DFT results

Crystal, Symmetry, Theory, Result
WMo6 (10-17), "R-3m, #166", r²SCAN+D4, γ_surf 3.4 J/m2
PtGeIrAsS2, "Pc, #7", r²SCAN+rVV10, K_0 170 GPa
Sc4TaN5, Immm, r²SCAN, rigidity modulus 184 GPa; Young modulus 440 GPa
Pb3WN4, "I-43m, #217", HSE06, calculated lowest direct bandgap 1.87 eV